Simulation summary

non-crystalline InGaZnO₄ formed by cooling at 270 kelvin per picosecond, Zn atom (bonded to 3 O at 1.90 to 1.97 Å), undefected host, quenched structure no. 8 by DFT (r2SCAN) (remark: such values missed their lab check; a learned potential made the glass) -> quadrupole coupling C_Q of ⁶⁷Zn 46.0 MHz, field-gradient asymmetry η 0.50